Calculated properties

Crystal; Case; Functional; Remark; Lowest segregation energy, referenced to a substitutional site in bulk W (negative values favour segregation) [eV]
Ti at the Σ5 (310)[001] symmetric tilt grain boundary in bcc W; one solute atom per 0.79 nm²; GGA-PBEsol; the same calculation in r2SCAN missed its lab check; 0.13